Task: estimate the r2SCAN meta-GGA result for a (011)-oriented surface of GaSm3C (Pnma, no. 62).
Answer: E_vac − E_F 3.04 eV

Task: estimate the r2SCAN meta-GGA result for a (100)-oriented surface of Zr3Ge (P42/n, no. 86).
Answer: E_vac − E_F 3.49 eV

Q: What does rev-vdW-DF2 give for the (0001) surface of 1T-TiS2 (P-3m1)?
A: The E_vac − E_F is 6.05 eV.

Task: estimate the r2SCAN+rVV10 result for a (001)-oriented surface of BiScCa (I4/mmm, no. 139).
Answer: E_vac − E_F 2.14 eV